Computed values

compound	symmetry	method	N(E) within ~0.2 eV of EF [states/eV per atom]	mean Fermi velocity ⟨vF⟩ [10⁵ m/s]
Ru2GaGe	Fm-3m, No. 225	revTPSS	0.550	5.116